a MnP-type NiGe(001) slab (5.7 Å film) was studied in BLYP, where its workfunction equals 3.93 eV.
Within PBEsol, a Ni₂MnIn(110) slab (Fm-3m) (4.2 Å film) is found to have a workfunction of 4.50 eV.
Within PBE, a 6R-CaSi₂(11-20) slab (7.8 Å film) is found to have a workfunction of 3.56 eV.
a PtNiSi₂(010) slab (Pmc2₁) (17.6 Å film) was studied in PBE, where its workfunction equals 4.70 eV.
A thin film exposing the (100) face of TiSi (about 10 Å thick) was studied in LDA, where its workfunction equals 3.25 eV.
A thin film exposing the (110) face of ScVSi₄ (about 8 Å thick (on the ordered crystal's own axes), with La for the outermost Sc) was studied in PBE (remark: doubtful: the cells may differ in a second way, such as a distortion that only some of them made, so their differences needn't come from the stated change), where its workfunction equals 3.40 eV.
a MoSiC₂(11-20) slab (P3m1) (7.7 Å film) was studied in r2SCAN, where its workfunction equals 4.60 eV.
an ordered TiSi₀.₅Ge₀.₅(010) slab (C2/m) (7.3 Å film) was studied in r2SCAN+SOC, where its workfunction equals 4.01 eV.
a V₂CN(110) slab (P4/mmm) (4.1 Å film) was studied in r2SCAN, where its workfunction equals 3.67 eV.
an anti-CdI2-type Ta₂C(10-10) slab (13.4 Å film) was studied in r2SCAN, where its workfunction equals 3.69 eV.
Within optB86b-vdW, a Cu2Sb-type MnAlGe(100) slab (P4/nmm) (9.6 Å film) is found to have a workfunction of 4.69 eV.
Within LDA, a CoNiSi₂(110) slab (Pmm2) (6.6 Å film) (remark: doubtful) is found to have a workfunction of 5.09 eV.
Within PBEsol, a marcasite-type FeSe₂(100) slab (Pnnm) (11.8 Å film) is found to have a workfunction of 5.04 eV.
Within r2SCAN, a TaW₂(001) slab (Fmmm) (13.5 Å film) is found to have a workfunction of 4.91 eV.
a LaFeGe₃(100) slab (I4mm) (4.3 Å film) was studied in PBEsol, where its workfunction equals 4.05 eV.
Within PBEsol, the (10-10) surface of CoMn (R-3m) (4.9 Å film) (remark: doubtful) is found to have a workfunction of 4.73 eV.
Within PBEsol, a C54 TiGe₂(100) slab (5.0 Å film) is found to have a workfunction of 4.01 eV.
a L11 PtPd(11-20) slab (9.8 Å film) was studied in LDA, where its workfunction equals 5.26 eV.
Within vdW-DF-cx, a Na₂Au(101) slab (I4/mcm) (10.9 Å film) is found to have a workfunction of 2.37 eV.
A thin film exposing the (100) face of TaAs (about 9 Å thick, with P for the outermost As) was studied in RPBE, where its workfunction equals 4.30 eV.
As measured, Cd (A3, P63/mmc) has a work function of 4.1 eV. Within PBE, the (111) surface of Cd (Fm-3m) (22.7 Å film) is found to have a workfunction of 3.90 eV.
Neutral V(Te) (next to 6 Sb) in a sheet of GeSb₂Te₄ (28-atom cell) was studied in PBEsol (remark: doubtful), where its workfunction equals 4.40 eV.
When NiSi (Pnma) is measured, the work function is 4.84 eV. a B20 NiSi(001) slab (4.5 Å film) was studied in vdW-DF-C09, where its workfunction equals 4.75 eV.
The (001) surface of Ti2Sb (I4/mmm) (22.2 Å film) was studied in PBE, where its workfunction equals 3.54 eV.
The (010) surface of TaNbN2 (Pmm2) (4.4 Å film) was studied in r2SCAN, where its workfunction equals 4.07 eV.
a CrPtTe₂(11-20) slab (P-3m1) (8.4 Å film) was studied in PBE, where its workfunction equals 4.56 eV.
Within revPBE, an AuSb₂(001) slab (Pa-3) (6.8 Å film) is found to have a workfunction of 4.29 eV.
When TiSi2 (Fddd) is measured, the work function is 3.95 eV. Within LDA, a C54 TiSi₂(100) slab (4.8 Å film) is found to have a workfunction of 4.15 eV.
The (101) surface of Ti4NbRu5 (P4/m) (8.4 Å film) was studied in LDA, where its workfunction equals 3.60 eV.
Within optB88-vdW, a zinc-blende InBi(110) slab (14.2 Å film) is found to have a workfunction of 4.23 eV.
Experimentally, VN (Fm-3m) has a work function of 3.56 eV. Within RPBE, a VN(10-10) slab (P6₃/mmc) (4.8 Å film) is found to have a workfunction of 3.94 eV.
Within PBE, a half-Heusler TiNiSn(110) slab (F-43m) (6.2 Å film) is found to have a workfunction of 4.21 eV.